When the etch step SF4(g) → F (on 1 Si) + SF3 (on 1 Si) (SF4 breaking its S-F bond) on clean 2×2 adatom–rest-atom reconstructed Si(111) (1.54 nm² slab cell) is calculated with r2SCAN+rVV10 (remark: not checked against measurements), the activation barrier (from the adsorbed state) is 0.17 eV, the transition-state energy (relative to the separated reactants) is -0.48 eV and the reverse barrier is 3.39 eV.
When the reaction O-AlEt2* + O3 → O-AlEt(CH2CH2-OOOH)* (oxidant's insertion; following O-H* + AlEt3 → O-AlEt2* + C2H6; the grafted Al is bonded to one O and one OH of the surface) on α-cristobalite SiO2(101) with 4.9 single silanols per nm² (1.63 nm² cell) is calculated with HSE06-D3(BJ)//r2SCAN+rVV10 (remark: not checked against measurements; a higher saddle may lie on the way; a lower path may exist; a spin crossing wasn't calculated; a structure isn't fully relaxed; an electron probably moves on adsorption; its electronic state is in doubt; one determinant describes ozone poorly; the surface has already gained unpaired spins), the activation barrier (from the adsorbed state) is 0.94 eV.
We ran RPBE//r2SCAN+rVV10 on the etch step HCl(g) → Cl (on 1 Hf) + H (on 1 O), with the surface's Hf-F and Hf-F formed, and O-Hf and Hf-F parted (HCl splitting its H-Cl bond, starting over Hf and O) on fluorinated (1̄11) surface of monoclinic HfO₂ with 18.3 F atoms per nm² (1.31 nm² slab cell) (remark: not checked against measurements; a higher saddle may lie on the way; the saddle covers only a later part of the step; the surface is metastable, as it has a lower form) and found that its activation barrier (from the adsorbed state) is 1.17 eV, its transition-state energy (relative to the separated reactants) is 1.42 eV and its overall barrier (largest rise from any state to a later one) is 1.49 eV.
We ran r2SCAN+rVV10 on the etch step *GaCl + Cl2(g) → *GaCl-Cl + Cl (on 1 As), where Cl is shared with Ga (Cl2 splitting its Cl-Cl bond; once the site has reacted with 1 Cl2) on adsorbate-free GaAs(110) (A_cell = 1.35 nm²) (remark: not checked against measurements; a barrierless path may exist; a higher saddle may lie on the way; a lower path may exist; the molecule first splits at other atoms; the saddle covers only a later part of the step) and found that its activation barrier (from the start of the path) is 0.78 eV and its transition-state energy (relative to the separated reactants) is -2.03 eV.
When the etch step *ZrF3 + HF(g) → *ZrF3-F + H (on 1 F) (HF splitting its H-F bond; once the site has reacted with 3 HF) on bare (001) surface of monoclinic ZrO₂ (A_cell = 1.07 nm²) is calculated with RPBE//r2SCAN+rVV10 (remark: not checked against measurements; the surface is metastable, as it has a lower form), the activation barrier (from the adsorbed state) is 0.92 eV and the transition-state energy (relative to the separated reactants) is 0.54 eV.
When the reaction C3H8(g) → CH(CH3)2* + H* (dissociative adsorption; CH(CH3)2 goes to the In adatom and H to the N rest atom) at an adatom and the nearest rest atom (bare In and bare N) on InN(0001̄)-(2×2)-In_ad, clean surface (in-plane supercell area 1.30 nm²) is calculated with r2SCAN+rVV10 (remark: this method missed its lab check on barriers; a spin crossing wasn't calculated), the activation barrier (from the adsorbed state) is 0.40 eV, the transition-state energy (relative to the separated reactants) is -0.04 eV, the reverse barrier is 2.25 eV and the overall barrier (largest rise from any state to a later one) is 0.40 eV.
We ran HSE06-D3(BJ)//r2SCAN+rVV10 on the etch step (*N)2(*NH)Ti(NH2) + HF(g) → (*N)2(*NH)TiF + NH3(g) (HF replacing NH2; Ti in place of the reacting Si atom) on β-Si₃N₄(0001) with NH₂ and NH coverages of 6.0 and 6.0 nm⁻² (A_cell = 1.50 nm²) (remark: r2SCAN+rVV10 missed its lab check on barriers; a higher saddle may lie on the way; the saddle covers only a later part of the step) and found that its activation barrier (from the start of the path) is 0.02 eV, its transition-state energy (relative to the separated reactants) is -1.21 eV and its overall barrier (largest rise from any state to a later one, desorption included) is 0.25 eV.
We ran HSE06-D3(BJ)//r2SCAN+rVV10 on the etch step (*Ge)2(*GeF)GeF + H2O(g) + H2O(g) → (*Ge)2(*GeF)Ge(OH) + HF(g) + H2O(g) (H2O replacing F, with a second H2O as the proton's relay) on Ge(100)-(2×1), with one F on each dimer atom (1.28 nm² cell) (remark: r2SCAN+rVV10 missed its lab check on barriers) and found that its activation barrier (from the adsorbed state) is 0.36 eV, its transition-state energy (relative to the separated reactants) is -0.97 eV, its reverse barrier (from the adsorbed products) is 0.19 eV and its overall barrier (largest rise from any state to a later one, desorption included) is 1.46 eV.
When the reaction SiH2Cl* + H* → SiH2* + HCl(g) (elimination from an adsorbed fragment; the group's Cl leaves with the other site's H) at the two atoms of one dimer (Ge-SiH2Cl and Ge-H) on otherwise hydrogen-covered silicon (001)-(2×1) surface (in-plane supercell area 2.36 nm²) is calculated with RPBE//r2SCAN+rVV10 (remark: not checked against measurements; a lower path may exist), the activation barrier (largest rise from a minimum to a saddle) is 2.66 eV.
When the reaction SiCl3CH3(g) → SiCl2CH3* + Cl* (dissociative adsorption; SiCl2CH3 goes to the C atom and Cl to the Si atom) at two bonded surface atoms (bare Si and bare C) on otherwise H-terminated 4H-SiC(112̄0) (A_cell = 1.07 nm²) is calculated with rev-vdW-DF2//r2SCAN+rVV10 (remark: r2SCAN+rVV10 missed its lab check on barriers), the activation barrier (from the adsorbed state) is 0.46 eV, the transition-state energy (relative to the separated reactants) is -0.20 eV, the reverse barrier is 1.20 eV and the overall barrier (largest rise from any state to a later one) is 0.46 eV.
When the reaction O-ZnEt* + H2O2 → O-Zn(OEt)* + H2O (oxidant's insertion; following O-H* + ZnEt2 → O-ZnEt* + C2H6; the grafted Zn is bonded to one O and one OH of the surface) on hydroxylated wurtzite ZnO(0001), with 5.6 bridging OH per nm² (1.08 nm² cell) is calculated with RPBE//r2SCAN+rVV10 (remark: not checked against measurements; a higher saddle may lie on the way; other bonds change too; the polar slab has an unscreened field; the saddle covers only a later part of the step), the activation barrier (from the start of the path) is 3.09 eV and the transition-state energy (relative to the separated reactants) is -0.99 eV.
We ran rev-vdW-DF2//r2SCAN+rVV10 on the ligand transfer F* + AlCl(CH3)2 → CH3* + AlFCl(CH3), which hands CH3 to a top Sc atom (originally bonded to 5 F; already with 2 CH3 in place of as many F) on ScF3(100) at its fivefold site (1.62 nm² cell) (remark: r2SCAN+rVV10 missed its lab check on barriers; a lower path may exist) and found that its activation barrier (from the adsorbed state) is 2.46 eV and its transition-state energy (relative to the separated reactants) is 0.42 eV.
When the reaction H2O(g) + Cl* → OH* + HCl(g) (exchange with a surface group; the molecule's H atom bonds to the surface group's Cl atom, and the rest of the molecule stays on the surface) at a surface Ga atom on otherwise bare GaN(101̄0) (H on an adjacent N, 1.32 nm² surface cell) is calculated with HSE06-D3(BJ)//r2SCAN+rVV10 (remark: not checked against measurements; no saddle was found), the activation barrier (from the adsorbed state) is 2.87 eV.